Calculated properties

We ran DFT-r2SCAN on tetragonal ZrNbSn [No. 139] and found that its tin 5p occupation number per atom is 3.0 and its Sn 5p-band center vs. EF (occupied states) is -2.76 eV.

We ran DFT-r2SCAN on orthorhombic FePS [No. 31] and found that its Im ε_inter at ħω = 0.5 eV is 15, its Im ε_inter at ħω = 0.75 eV is 15, its Im ε_inter at ħω = 1 eV is 9.3, its Im ε_inter at ħω = 1.25 eV is 7.9, its Im ε_inter at ħω = 1.5 eV is 8.8 and its Im ε_inter at ħω = 2 eV is 10.